DFT results

crystal  space group  method  remark  result
NiCu3  Cmmm  r²SCAN  -  highest phonon frequency 279 cm-1; mean phonon frequency 186 cm-1; Debye temperature of the mean phonon frequency 357 K; widest phonon gap 0 cm-1; zero point energy 34.6 meV/atom; isochoric specific heat at 298 K 0.373 J/(g K)
Sb3AsS6  P21/m  r²SCAN+rVV10  -  highest phonon frequency 364 cm-1; mean phonon frequency 169 cm-1; Debye temperature of the mean phonon frequency 323 K; widest phonon gap 9 cm-1; zero point energy 31.4 meV/atom; isochoric specific heat at 298 K 0.368 J/(g K)
half-Heusler TiCoAs  F-43m  r²SCAN  -  highest phonon frequency 361 cm-1; highest longitudinal phonon frequency at gamma 361 cm-1; mean phonon frequency 235 cm-1; Debye temperature of the mean phonon frequency 451 K; widest phonon gap 13 cm-1; zero point energy 43.7 meV/atom
Hg3Se2Cl2  I213  r²SCAN+rVV10  -  highest phonon frequency 224 cm-1; highest longitudinal phonon frequency at gamma 223 cm-1; mean phonon frequency 109 cm-1; Debye temperature of the mean phonon frequency 210 K; widest phonon gap 25 cm-1; zero point energy 20.3 meV/atom
Gd2MoO6  C2/c  r²SCAN  -  highest phonon frequency 879 cm-1; highest longitudinal phonon frequency at gamma 874 cm-1; mean phonon frequency 346 cm-1; Debye temperature of the mean phonon frequency 664 K; widest phonon gap 97 cm-1; zero point energy 64.4 meV/atom
Y2W2O7  C2/m  r²SCAN+U  -  highest phonon frequency 790 cm-1; mean phonon frequency 341 cm-1; Debye temperature of the mean phonon frequency 654 K; widest phonon gap 21 cm-1; zero point energy 63.4 meV/atom; isochoric specific heat at 298 K 0.325 J/(g K)
TlAgSnF6  P312  r²SCAN  has imaginary modes  highest phonon frequency 570 cm-1; highest longitudinal phonon frequency at gamma 570 cm-1
CoPd2Te2  Ibam  r²SCAN  -  highest phonon frequency 296 cm-1; mean phonon frequency 136 cm-1; Debye temperature of the mean phonon frequency 261 K; widest phonon gap 30 cm-1; zero point energy 25.3 meV/atom; isochoric specific heat at 298 K 0.227 J/(g K)
aluminum selenite  P63/m  r²SCAN  -  highest phonon frequency 995 cm-1; highest longitudinal phonon frequency at gamma 995 cm-1; mean phonon frequency 420 cm-1; Debye temperature of the mean phonon frequency 806 K; widest phonon gap 59 cm-1; zero point energy 78.1 meV/atom
davidlloydite (Zn3(AsO4)2·4H2O)  -  r²SCAN  -  highest phonon frequency 3541 cm-1; highest longitudinal phonon frequency at gamma 3541 cm-1; mean phonon frequency 805 cm-1; Debye temperature of the mean phonon frequency 1544 K; widest phonon gap 1585 cm-1; zero point energy 149.6 meV/atom
antiperovskite Sr3SnO  Pm-3m  r²SCAN+rVV10  may be too low, without LO-TO splitting  highest phonon frequency 361 cm-1
Li8IrO6  R-3  r²SCAN  has imaginary modes; may be too low, without LO-TO splitting  highest phonon frequency 695 cm-1
elpasolite Rb2NaAlF6  -  r²SCAN  -  highest phonon frequency 633 cm-1; highest longitudinal phonon frequency at gamma 633 cm-1; mean phonon frequency 260 cm-1; Debye temperature of the mean phonon frequency 498 K; widest phonon gap 104 cm-1; zero point energy 48.3 meV/atom
LaB2C2  P4/mbm  r²SCAN  -  highest phonon frequency 1284 cm-1; mean phonon frequency 573 cm-1; Debye temperature of the mean phonon frequency 1099 K; widest phonon gap 98 cm-1; zero point energy 106.6 meV/atom; isochoric specific heat at 298 K 0.388 J/(g K)
Tm2Ru2O7  Fd-3m  r²SCAN  may be too low, without LO-TO splitting  highest phonon frequency 736 cm-1
Ba3As2P  P-62m  r²SCAN+rVV10  -  highest phonon frequency 417 cm-1; mean phonon frequency 119 cm-1; Debye temperature of the mean phonon frequency 228 K; widest phonon gap 193 cm-1; zero point energy 22.1 meV/atom; isochoric specific heat at 298 K 0.244 J/(g K)
EuCuSb  P63/mmc  r²SCAN  -  highest phonon frequency 201 cm-1; mean phonon frequency 109 cm-1; Debye temperature of the mean phonon frequency 210 K; widest phonon gap 9 cm-1; zero point energy 20.3 meV/atom; isochoric specific heat at 298 K 0.216 J/(g K)
InS  P63/mmc  r²SCAN+rVV10  -  highest phonon frequency 324 cm-1; highest longitudinal phonon frequency at gamma 316 cm-1; mean phonon frequency 183 cm-1; Debye temperature of the mean phonon frequency 351 K; widest phonon gap 90 cm-1; zero point energy 34.0 meV/atom
ZrMnP  Pnma  r²SCAN  -  highest phonon frequency 391 cm-1; mean phonon frequency 241 cm-1; Debye temperature of the mean phonon frequency 463 K; widest phonon gap 36 cm-1; zero point energy 44.9 meV/atom; isochoric specific heat at 298 K 0.374 J/(g K)
TlAgZnF6  P-31c  r²SCAN  -  highest phonon frequency 435 cm-1; highest longitudinal phonon frequency at gamma 435 cm-1; mean phonon frequency 214 cm-1; Debye temperature of the mean phonon frequency 411 K; widest phonon gap 30 cm-1; zero point energy 39.8 meV/atom
Zr4N3  C2/m  r²SCAN  -  highest phonon frequency 565 cm-1; mean phonon frequency 316 cm-1; Debye temperature of the mean phonon frequency 607 K; widest phonon gap 153 cm-1; zero point energy 58.8 meV/atom; isochoric specific heat at 298 K 0.346 J/(g K)
LiBa4Sb3O12  Im-3m  r²SCAN  -  highest phonon frequency 754 cm-1; highest longitudinal phonon frequency at gamma 735 cm-1; mean phonon frequency 300 cm-1; Debye temperature of the mean phonon frequency 576 K; widest phonon gap 57 cm-1; zero point energy 55.9 meV/atom
Ba2YInTe5  Cmc21  r²SCAN+rVV10  -  highest phonon frequency 202 cm-1; mean phonon frequency 96 cm-1; Debye temperature of the mean phonon frequency 184 K; widest phonon gap 8 cm-1; zero point energy 17.8 meV/atom; isochoric specific heat at 298 K 0.197 J/(g K)
Cu3TaTeS3  R3m  r²SCAN  -  highest phonon frequency 420 cm-1; highest longitudinal phonon frequency at gamma 420 cm-1; mean phonon frequency 186 cm-1; Debye temperature of the mean phonon frequency 356 K; widest phonon gap 135 cm-1; zero point energy 34.6 meV/atom
Fe6GaSi  P4/mmm  r²SCAN  -  highest phonon frequency 358 cm-1; mean phonon frequency 223 cm-1; Debye temperature of the mean phonon frequency 428 K; widest phonon gap 0 cm-1; zero point energy 41.5 meV/atom; isochoric specific heat at 298 K 0.416 J/(g K)
Bi2(SeO3)2(SeO4)  C2/c  r²SCAN  -  highest phonon frequency 914 cm-1; highest longitudinal phonon frequency at gamma 914 cm-1; mean phonon frequency 343 cm-1; Debye temperature of the mean phonon frequency 658 K; widest phonon gap 72 cm-1; zero point energy 63.8 meV/atom
anti-CdCl2-type cesium monoxide  -  r²SCAN+rVV10  -  highest phonon frequency 340 cm-1; highest longitudinal phonon frequency at gamma 340 cm-1; mean phonon frequency 112 cm-1; Debye temperature of the mean phonon frequency 215 K; widest phonon gap 35 cm-1; zero point energy 20.9 meV/atom
BaAu2P4  Fddd  r²SCAN  -  highest phonon frequency 454 cm-1; mean phonon frequency 202 cm-1; Debye temperature of the mean phonon frequency 388 K; widest phonon gap 71 cm-1; zero point energy 37.7 meV/atom; isochoric specific heat at 298 K 0.239 J/(g K)
Ba4TeSeS2  P2/m  r²SCAN+rVV10  -  highest phonon frequency 231 cm-1; highest longitudinal phonon frequency at gamma 231 cm-1; mean phonon frequency 109 cm-1; Debye temperature of the mean phonon frequency 210 K; widest phonon gap 0 cm-1; zero point energy 20.4 meV/atom
Sc9In3N2  P-3m1  r²SCAN  -  highest phonon frequency 452 cm-1; mean phonon frequency 210 cm-1; Debye temperature of the mean phonon frequency 403 K; widest phonon gap 92 cm-1; zero point energy 39.1 meV/atom; isochoric specific heat at 298 K 0.407 J/(g K)
CsZr2(AsO4)3  R-3c  r²SCAN  -  highest phonon frequency 1005 cm-1; mean phonon frequency 383 cm-1; Debye temperature of the mean phonon frequency 734 K; widest phonon gap 312 cm-1; zero point energy 71.2 meV/atom; isochoric specific heat at 298 K 0.454 J/(g K)
ZnN4H8Cl2  C2/m  r²SCAN+rVV10  -  highest phonon frequency 3464 cm-1; highest longitudinal phonon frequency at gamma 3464 cm-1; mean phonon frequency 1162 cm-1; Debye temperature of the mean phonon frequency 2229 K; widest phonon gap 1687 cm-1; zero point energy 216.1 meV/atom